First-principles data

GaHf₄S₈ (space group F4̄3m), lattice fixed to that of Ti₄GaS₈; PBEsol; density of states within about 0.4 eV of the Fermi level: 0.330 states/eV per atom; shear modulus (Hill average): 31.64 GPa; Young's modulus (Hill average): 87.09 GPa; elastic constant C11: 157.1 GPa; elastic constant C12: 97.63 GPa; elastic constant C44: 32.96 GPa
Zr2Co2Li (space group Immm), -3% uniaxial strain along [010], other dimensions held; PBEsol (remark: doubtful: the average over energy may be far from the value at the Fermi level itself, and can even change the other way); density of states within about 0.2 eV of the Fermi level: 0.794 states/eV per atom
MgCdS2 (space group Pmc21); HSE06; density: 3.468 g/cm³; mean distance to the nearest neighbour: 2.473 Å; lattice constant a: 4.099 Å; lattice constant b: 7.079 Å; lattice constant c: 6.629 Å; mean distance from the Cd site to its 4 nearest neighbours: 2.549 Å
Ti₂WZr₂C₅ (space group R3̄m), R3̄m ordering, 0% unlike pairs; r2SCAN; lattice constant a: 3.171 Å; lattice constant c: 38.88 Å; density: 7.684 g/cm³; mean distance to the nearest neighbour: 2.219 Å
InHf₄C₃ (space group P6₃/mmc); OFR2; calculated band gap: 0.00 eV
Co₆Mn₃CrNb₂ (space group C2/m); PBEsol; net magnetic moment: 1.52 μB/atom
YS (yttrium monosulphide) (space group P6₃/mmc), input structure: wurtzite (B4); PBEsol; density of states within about 0.2 eV of the Fermi level: 0.725 states/eV per atom; mean Fermi velocity: 4.550 10⁵ m/s; energy relative to the rocksalt structure: 282.1 meV/atom
GaTi₆Si (space group P6̄m2); TM; formation energy: -0.46 eV/atom